formula  symmetry  functional  extinction coefficient k of the film at 532 nm  film refractive index at 532 nm
Ba2Zn7F18  P-1  r2SCAN with the gap of HSE06, with independent particles  0.00  1.53
Ba2ZnTeO6  Fm-3m  r2SCAN with the gap of HSE06, with independent particles  0.00  2.07
CaZn7O8  P3m1  r2SCAN with the gap of HSE06, with independent particles  0.00  2.03
KNaTeO3  P-3  r2SCAN with the gap of HSE06, with independent particles  0.00  1.76
PbZrO4  I41/a  r2SCAN with the gap of HSE06, with independent particles  0.00  2.48
SrTiN2  P4/nmm  r2SCAN with the gap of HSE06, with independent particles  0.34  2.75
TeO3  R-3c  r2SCAN with the gap of HSE06, with independent particles  0.00  2.16
NaNbO3  Pnma  r2SCAN with the gap of HSE06, with independent particles  0.00  2.37
RbBiZnTe3  Cmcm  r2SCAN with the gap of HSE06, with independent particles  1.21  3.69
BaBi2Ta2O9  I4/mmm  r2SCAN with the gap of HSE06, with independent particles  0.00  2.35
spinel MgSc2Se4  Fd-3m  r2SCAN with the gap of HSE06, with independent particles  0.03  2.91
zincospiroffite (Zn2Te3O8)  -  r2SCAN with the gap of HSE06, with independent particles  0.00  2.04
InAl3N4  Cm  r2SCAN with the gap of HSE06, with independent particles  0.00  2.19
Li2Ti7Nb6O30  P3  r2SCAN with the gap of HSE06, with independent particles  0.00  2.37
Na2TeO3  P21/c  r2SCAN with the gap of HSE06, with independent particles  0.00  1.89